1. monoclinic Li2Ni2TiO5 (space group C2/m, No. 12): r2SCAN+U formation energy -2.20 eV per atom
2. cubic Li2ZnGe (space group F-43m, No. 216): DFT-r2SCAN formation energy -0.36 eV per atom